1. RuLa₃Te (C2/m, monoclinic), point defect Cl_Te, sublattice concentration 1/6: DFT-r2SCAN (remark: doubtful: the cells may differ in a second way, such as a distortion that only some of them made, so their differences needn't come from the stated change) density of states N(E) averaged over approximately EF ± 0.4 eV 0.706 states/eV per atom
2. hexagonal diplatinum silicide, point defect Cr_Si (site 1 of 2), 16.7% Cr-doped: DFT-HSE06 density of states N(E) averaged over approximately EF ± 0.4 eV 0.263 states/eV per atom, electron spin polarization in an energy window around EF 14.87 %
3. PtCu3 (Pm-3m): rVV10 density of states N(E) averaged over approximately EF ± 0.4 eV 0.506 states/eV per atom
4. Sn₂Ti₂TaSe₁₀ (C2/m, monoclinic): DFT (LDA) density of states N(E) averaged over approximately EF ± 0.4 eV 0.373 states/eV per atom
5. Ba3TaSn2O9 (P4/mmm), neutral Ba interstitial, 30-atom cell: DFT-r2SCAN density of states N(E) averaged over approximately EF ± 0.4 eV 0.206 states/eV per atom
6. Ti₆N (P3̄1m, trigonal), point defect Tiᵢ×, 28 atoms per supercell: DFT-HSE06 density of states N(E) averaged over approximately EF ± 0.4 eV 0.522 states/eV per atom
7. Sn₄ZnRu (I4/mcm, tetragonal), point defect Cu_Ru, sublattice concentration 1/4: DFT-r2SCAN (remark: doubtful) density of states N(E) averaged over approximately EF ± 0.4 eV 0.390 states/eV per atom
8. Sn2AsTe (P-3m1), neutral Sn vacancy (next to 6 Te), 36-atom cell: DFT-r2SCAN density of states N(E) averaged over approximately EF ± 0.4 eV 0.421 states/eV per atom
9. Ga3Al2P3Sb2 (R3m), Ge substituting for Al (next to 4 P), 25% Ge: vdW-DF3-opt2 density of states N(E) averaged over approximately EF ± 0.4 eV 0.109 states/eV per atom
10. MoNi₂Ge₃ (Pmc2₁, orthorhombic): MS1 density of states N(E) averaged over approximately EF ± 0.4 eV 0.304 states/eV per atom
11. SnTi₃C (Pm3̄m, cubic): rSCAN density of states N(E) averaged over approximately EF ± 0.4 eV 1.123 states/eV per atom
12. CoSe (P-3m1), Te substituting for Se, 1 in 18: MGGAC density of states N(E) averaged over approximately EF ± 0.4 eV 0.950 states/eV per atom
13. full-Heusler GaCo₂Fe, point defect Cr_Fe, 25% Cr-doped: DFT-HSE06 density of states N(E) averaged over approximately EF ± 0.4 eV 0.480 states/eV per atom, electron spin polarization in an energy window around EF -52.52 %, net spin magnetisation per cell 25.33 μ_B, largest on-site spin moment 3.301 μ_B
14. Ta3B4 (Immm), Ga substituting for B (9-fold site), 1 in 20: v2-sregTM density of states N(E) averaged over approximately EF ± 0.4 eV 0.282 states/eV per atom
15. Pt₁₂MnTi₃ (P4/mmm, tetragonal), point defect V_Pt× (site 3 of 5), 32 atoms per supercell: GAM density of states N(E) averaged over approximately EF ± 0.4 eV 0.515 states/eV per atom, electron spin polarization in an energy window around EF 8.72 %, net spin magnetisation per cell 9.665 μ_B, largest on-site spin moment 4.080 μ_B
16. MoSi2-type PdTi₂ (I4/mmm, tetragonal), point defect Cd_Ti, sublattice concentration 1/18: DFT-r2SCAN density of states N(E) averaged over approximately EF ± 0.4 eV 0.785 states/eV per atom
17. In3Al2As5 (C2/m), neutral Al vacancy, 30-atom cell: DFT (LDA) density of states N(E) averaged over approximately EF ± 0.4 eV 0.511 states/eV per atom
18. BiSc₂Se (R3̄m, rhombohedral), point defect Ta_Sc, sublattice concentration 1/14: HSEsol density of states N(E) averaged over approximately EF ± 0.4 eV 0.314 states/eV per atom
19. Al₃CuCo₃Ru (P4mm, tetragonal), point defect V_Al× (next to 9 Al, 1 Co and 4 Ru), 32 atoms per supercell: r2SCAN+rVV10 density of states N(E) averaged over approximately EF ± 0.4 eV 0.682 states/eV per atom, electron spin polarization in an energy window around EF -43.36 %, net spin magnetisation per cell 18.22 μ_B, largest on-site spin moment 2.031 μ_B
20. Cu₄PdSr₂Sb₃ (C222, orthorhombic), point defect Ga_Sb (4-fold site), sublattice concentration 1/9: DFT-HSE06 density of states N(E) averaged over approximately EF ± 0.4 eV 0.228 states/eV per atom
21. Ga₂CoIr₂FeHf₂ (P4̄m2, tetragonal), point defect Al_Ga, 12.5% Al-doped: DFT-PBEsol density of states N(E) averaged over approximately EF ± 0.4 eV 0.426 states/eV per atom, electron spin polarization in an energy window around EF 3.09 %, net spin magnetisation per cell 3.401 μ_B, largest on-site spin moment 0.977 μ_B
22. Cu₆Pd₆Ca (C2/m, monoclinic), point defect V_Pd× (site 2 of 3), 26 atoms per supercell: DFT (LDA) density of states N(E) averaged over approximately EF ± 0.4 eV 0.364 states/eV per atom
23. manganese aluminum (Pm3̄m, cubic), point defect Cu_Mn, sublattice concentration 1/16: DFT-HSE06 density of states N(E) averaged over approximately EF ± 0.4 eV 0.288 states/eV per atom, electron spin polarization in an energy window around EF -47.90 %, net spin magnetisation per cell 54.96 μ_B, largest on-site spin moment 4.012 μ_B
24. Co₁₂MoNbTa₂ (C2, monoclinic), point defect V_Ta×, 32 atoms per supercell: DFT-r2SCAN density of states N(E) averaged over approximately EF ± 0.4 eV 0.772 states/eV per atom, electron spin polarization in an energy window around EF -50.02 %, net spin magnetisation per cell 18.63 μ_B, largest on-site spin moment 1.483 μ_B